| compound | system | functional | remark | result |
|---|---|---|---|---|
| amorphous In-Ga-Zn-O (In:Ga:Zn = 1:4:1) | O atom (bonded to 2 In and 2 Ga; to 1 In and 2 Ga without the defect; 2.62 Å from the defect) at an O vacancy with one H 2.6 Å away (charge -1; as H on metal; the missing O was bonded to 1 In and 2 Ga; the metals nearest to the vacant site are Ga at 1.4 Å, In at 1.9 Å, Ga at 2.1 Å, Zn at 3.1 Å and Ga at 3.4 Å) | LAK on r²SCAN geometries | such values missed their lab check; a learned potential made the glass; metals trap two of the electrons, and in HSE06 such forms are almost never as stable as charge +1 | ¹⁷O C_Q 3.75 MHz |
| adsorbate-free RuAl(110) | ordered monolayer of the sulfonic acid C18H38O3S (R-SO3H → RSO3* + ½ H2, R = octadecyl), molecular coverage 3.19 nm⁻², 2 per periodic cell | BEEF-vdW on rev-vdW-DF2 geometries | not checked against measurements; r2SCAN+rVV10's magnetism here may be an artefact | average reaction energy per adsorbate (uncoated surface and gas as reference, negative = favourable) -2.43 eV; φ (uncoated substrate) 4.91 eV |
| amorphous In2O3 | O atom (bonded to 4 In at 2.18 to 2.28 Å) (the lower in coupling of 2 such), defect-free, quenched sample 5 | r2SCAN | such values missed their lab check; a learned potential made the glass; the sign means little, as η is near 1 | ¹⁷O C_Q -2.28 MHz; EFG asymmetry parameter η 0.90 |
| elementary step Ru(hfac)* + O* → Ru* + CF3C(O)2CHC(CF3)O* on the Ru(0001) surface | hfac: hexafluoroacetylacetonate | harmonic transition-state theory on optB88-vdW//rev-vdW-DF2 | the same calculation in rev-vdW-DF2 missed its lab check on barriers; the saddle is only one stage's, and another may be higher; the barrier may be far too high, as the path may not begin at the reactant's lowest pose; DFT didn't follow the whole path | log10 of the forward rate constant in site⁻¹ s⁻¹ at 200 °C and unit coverages -4.7; log10 of the forward rate constant in site⁻¹ s⁻¹ at 300 °C and unit coverages -1.7; log10 of the forward rate constant in site⁻¹ s⁻¹ at 400 °C and unit coverages 0.5; log10 of the reverse reaction rate per site in s⁻¹ at unit coverages and 300 °C 7.7 |